According to r2SCAN+rVV10, ReMn₃Ca₂O₁₆ (Cm, no. 8) has a mean electron effective mass of 2.28 m_e.